Simulation summary

MnPS3, sheet, -1.5% biaxial strain in its plane by GGA-PBE -> valence band maximum below the vacuum level 5.20 eV
GeSnS₂Se₂, 2D sheet, biaxial in-plane strain ε = +2.4% by r2SCAN meta-GGA -> valence band maximum below the vacuum level 6.38 eV
WSeS, 2D sheet by GGA-PBE (remark: doubtful) -> valence band maximum below the vacuum level 5.23 eV
BiSbS₃, 2D sheet by GGA-PBE -> valence band maximum below the vacuum level 5.95 eV
CPH6F, sheet by rev-vdW-DF2 (remark: doubtful) -> valence band maximum below the vacuum level 6.46 eV
Sc₂Se₂Te, 2D sheet, biaxial in-plane strain ε = +0.75% by GGA-PBE (remark: doubtful) -> valence band maximum below the vacuum level 5.53 eV
In₂SeS, 2D sheet by GGA-PBE -> valence band maximum below the vacuum level 5.58 eV
SnTe, 2D sheet, in-plane uniaxial ε = +1.5%, ⊥ shortest lattice translation by RPBE (remark: doubtful: the k-points may have missed a band edge, or a crossing of bands) -> valence band maximum below the vacuum level 3.78 eV
Zn₃CdBr₈, 2D sheet by r2SCAN meta-GGA -> valence band maximum below the vacuum level 7.42 eV
SnO, sheet by WC -> valence band maximum below the vacuum level 5.46 eV
ZrSSe, 2D sheet by HSE06 hybrid DFT -> valence band maximum below the vacuum level 6.29 eV
Ge2SSe, sheet, +2% uniaxial strain along a shortest lattice vector by DFT-LDA -> valence band maximum below the vacuum level 4.64 eV
PbBi₂Se₄, 2D sheet, in-plane uniaxial ε = +1%, ⊥ shortest lattice translation by SCAN -> valence band maximum below the vacuum level 6.15 eV
In5GaTe4Se2, sheet, +1% biaxial strain in its plane by GGA-PBEsol -> valence band maximum below the vacuum level 5.49 eV
Sn₂Ge₂P₂IBr, 2D sheet, biaxial in-plane strain ε = -1.5% by r2SCAN meta-GGA (remark: doubtful) -> valence band maximum below the vacuum level 5.20 eV
Bi2Te3, sheet, -1% biaxial strain in its plane by GGA-PBE (remark: doubtful: the k-points may have missed a band edge, or a crossing of bands) -> valence band maximum below the vacuum level 5.41 eV
W₂S₃Se, 2D sheet, biaxial in-plane strain ε = +1% by HSE06 hybrid DFT (remark: doubtful) -> valence band maximum below the vacuum level 6.19 eV
BiSbSe₃, 2D sheet by r2SCAN+D4 (remark: doubtful) -> valence band maximum below the vacuum level 5.91 eV
CaHI, 2D sheet, using the CaHBr cell parameters by GGA-PBEsol -> valence band maximum below the vacuum level 6.06 eV
Ga₄N₃Cl₃, 2D sheet, uniaxial ε = -1% along the shortest lattice translation by HSE06@PBE (remark: doubtful) -> valence band maximum below the vacuum level 7.44 eV
GeSSe, 2D sheet, biaxial in-plane strain ε = +1% by PBE+D3(BJ)-ATM+SOC (remark: doubtful) -> valence band maximum below the vacuum level 5.98 eV
NiBr2, sheet, on the lattice of NiCl2 by PW91+U -> valence band maximum below the vacuum level 6.36 eV
SnGeSe₂, 2D sheet, biaxial in-plane strain ε = +4.8% by HSE06 hybrid DFT (remark: doubtful) -> valence band maximum below the vacuum level 5.64 eV
WMoS₂Se₂, 2D sheet, biaxial in-plane strain ε = +1.6% by PBE+rVV10L (remark: doubtful) -> valence band maximum below the vacuum level 5.35 eV